{"compound": "Al1 Ba1 Ga1 Mg2 N4", "space_group": "I-4", "method": "r2SCAN", "volume [Å³/atom]": 13.2}
{"compound": "Ba6 Bi2 Mg2 Te5", "space_group": "R-3m", "method": "r2SCAN+rVV10", "volume [Å³/atom]": 40.1}
{"compound": "Al1 Li2 Na1 S3", "space_group": "Pnma", "method": "HSE06+D3", "formation energy [eV/atom]": -1.39}
{"compound": "In1 S2 Tl1", "space_group": "C2/c", "method": "derived from a search for surface states (r2SCAN+rVV10)", "share of the crystal's semilocal gap that the face keeps [%]": 100}
{"compound": "Mo2 O11 V2", "space_group": "P21/m", "method": "r2SCAN", "density [g/cm³]": 4.12, "energy above competing phases [meV/atom]": 33, "cohesive energy [eV/atom]": 5.68}
{"compound": "Bi1 In1 Pb1 Sn6 Te9", "space_group": "P3", "method": "r2SCAN", "volume [Å³/atom]": 33.2}
{"compound": "Ca3 N2", "space_group": "R-3c", "observed": "Ca3 N2 (hexagonal): formation enthalpy -432 kJ/mol", "method": "r2SCAN", "formation energy [eV/atom]": -0.94}
{"compound": "(0 1 0) Ir1 Ni1 Sb2 surface", "space_group": "Pnnm", "system": "sites: 1", "method": "RPA, on RPBE's structures", "adsorption energy of H in the RPA [eV]": -0.46}
{"compound": "Hf1 N4 Si2", "space_group": "R-3m", "method": "HSE06", "calculated least direct gap [eV]": 3.41, "calculated band gap with spin-orbit coupling [eV]": 2.74}
{"compound": "ferroelectric LiTaO3", "space_group": "R3c", "observed": "formation enthalpy -2.9418 eV/atom (hexagonal, 298 K)", "method": "r2SCAN", "formation energy [eV/atom]": -2.95}
{"compound": "(1 0 0) Mg1 N8 Ti6 surface", "space_group": "Fm-3m", "system": "slab: large", "method": "RPBE", "adsorption energy of H by RPBE [eV]": -1.60, "adsorption energy of Cl by RPBE [eV]": -0.97, "adsorption energy of H less that of Cl by RPBE [eV]": -0.63}
{"compound": "TaO2F", "space_group": "P4/mmm", "method": "r2SCAN", "mean surface energy of the equilibrium shape [J/m²]": 0.58, "share of the equilibrium shape on its main form of face [%]": 81, "flatness of the equilibrium shape": 1, "sphericity of the equilibrium shape": 0.76, "formation energy of a 5 nm particle [eV per atom]": -3.166}